DFT results

formula & space group & system & method & remark & result \\
\hline
GeSe & - & free-standing 2D crystal, with the lattice vectors of GeS & r2SCAN & - & calculated lowest direct bandgap 1.733 eV \\
Cs$_{2}$PtAuF$_{6}$ & Fm-3m & - & PW91 & - & density of states within about 0.2 eV of the Fermi energy 0.190 states/eV per atom \\
ordered Hf$_{0.5}$Ti$_{0.5}$O$_{2}$ & P-4m2 & with the lattice vectors of HfZrO$_{4}$ & PBEsol & - & ⟨d$_{NN}$⟩ 2.005 Å; average distance from the Ti site to its 4 nearest neighbors 1.983 Å \\
ordered Hf$_{1.5}$Zr$_{0.5}$N & Amm2 & - & PET-OMAD-S (machine-learned potential) & - & G$_{VRH}$ 83.21 GPa; E$_{VRH}$ 216.7 GPa \\
GaS & - & sheet, -1.2% biaxial strain in its plane & WC & - & calculated lowest direct bandgap 3.063 eV \\
MoVTe$_{4}$ & P-6m2 & under biaxial strain of -0.75% in the (0001) plane & r2SCAN & - & maximum spin magnetic moment on a single atom 1.196 μB \\
ZrRuN$_{2}$ & P-3m1 & - & PBE & - & formation enthalpy -0.3 eV per atom \\
NbTiSi4 & C2/m & +1.5% biaxial strain in the (001) plane, other dimensions held & WC & - & density of states within about 0.4 eV of the Fermi energy 0.427 states/eV per atom \\
YNbCoAu & Amm2 & +1.5% uniaxial strain along [001], other dimensions held & r2SCAN & - & density of states within about 0.2 eV of the Fermi energy 0.460 states/eV per atom; average Fermi velocity 3.833 10⁵ m/s; strain energy 1.411 meV atom⁻¹; uniaxial stress (+ tensile, − compressive) 1.863 GPa \\
Hf2Si2PCl & P4mm & - & PBE & - & B$_{0}$ 116 GPa \\
ordered Al$_{2}$Hf$_{0.5}$Ti$_{0.5}$O$_{5}$ & Amm2 & (001) plane strained biaxially by +2.4%, remaining dimensions unchanged & PBEsol & doubtful & electron effective mass 3.74 m_e \\
ordered AlP$_{0.5}$Sb$_{0.5}$ & R3m & - & SevenNet-0 (machine-learned potential) & - & ΔE vs. P-4m2 order 10.54 meV atom⁻¹ \\
SnVS$_{4}$ & P-6m2 & - & PBE+D3(BJ) & - & density of states within about 0.2 eV of the Fermi energy 0.473 states/eV per atom; spin polarization around the Fermi energy -52.87 %; maximum spin magnetic moment on a single atom 0.665 μB \\
ordered MoS$_{1.5}$Se$_{0.5}$ & P3m1 & - & optB88-vdW & - & G$_{VRH}$ 35.98 GPa; E$_{VRH}$ 89.29 GPa; second-order elastic constant C$_{11}$ 206.8 GPa; second-order elastic constant C$_{12}$ 55.07 GPa; second-order elastic constant C$_{13}$ 12.88 GPa \\
GaAl$_{2}$PAs$_{2}$ & Cm & under biaxial strain of -2.25% in the (001) plane & PBEsol & - & cell length a 12.84 Å; lattice parameter b 3.874 Å; unit-cell parameter c 5.685 Å; mass density 3.943 g/cc; ⟨d$_{NN}$⟩ 2.374 Å; smallest first-neighbour distance of phosphorus 2.341 Å \\
trirutile Li$_{2}$TiF$_{6}$ & - & under biaxial strain of -4.5% in the (001) plane & mBJ & - & calculated lowest direct bandgap 5.965 eV \\
Ti2CuAl & Cmmm & +3.6% uniaxial strain along [100] & PBEsol & - & average volume per atom 15 Å³/atom \\
STiO$_{4}$ & Cmmm & - & PET-MAD-S 1.6 (machine-learned potential) & without LO-TO splitting & highest phonon wavenumber at q = 0 (without LO–TO splitting) 664 cm-1 \\
ordered InTe$_{0.125}$S$_{0.125}$Se$_{0.75}$ & R3m & under biaxial strain of -2% in the (0001) plane & PBE+D3(BJ) & - & perpendicular strain ε$_{⊥}$ along the (0001) normal 1.471 % \\
ordered Sc$_{0.5}$Al$_{0.5}$N & C2/m & - & LDA & - & calculated VBM–CBM gap 0.6 eV \\
NiMn & P4/mmm & on the lattice of IrMn & PBE & - & density of states within about 0.2 eV of the Fermi energy 0.736 states/eV per atom; average Fermi velocity 4.100 10⁵ m/s; spin polarization around the Fermi energy -24.74 %; G$_{VRH}$ 52.75 GPa; E$_{VRH}$ 136.9 GPa; second-order elastic constant C$_{11}$ 235.2 GPa \\
AgAlSSe & R3m & (0001) plane strained biaxially by +3%, remaining dimensions unchanged & r2SCAN+D3(BJ) & - & strain energy 15.27 meV atom⁻¹; mean in-plane stress σ$_{∥}$ (positive = tensile) 3.327 GPa \\
Nb$_{3}$Ga & Pm-3m & with the lattice vectors of Nb$_{3}$Si & PBEsol & - & ⟨d$_{NN}$⟩ 2.846 Å; average distance from the Ga site to its 12 nearest neighbors 2.846 Å \\
La$_{2}$NP & R-3m & (0001) plane strained biaxially by -4.5%, remaining dimensions unchanged & vdW-DF2 & doubtful & density of states within about 0.2 eV of the Fermi energy 0.126 states/eV per atom \\